Q: What does DFT (r2SCAN) give for a V_Ti^{0} center in TiNbC2 (P4/mmm) (32-atom supercell)?
A: The DOS near EF (about ±0.4 eV) is 0.252 states/eV per atom.

Q: What does DFT-PBEsol give for Cr8Rh (I4/mmm)?
A: The DOS near EF (about ±0.2 eV) is 1.032 states/eV per atom, the Voigt–Reuss–Hill shear modulus is 109.9 GPa, the E_Hill is 291.1 GPa, the elastic modulus C11 is 438.8 GPa, the elastic modulus C12 is 211.4 GPa and the elastic modulus C13 is 173.7 GPa.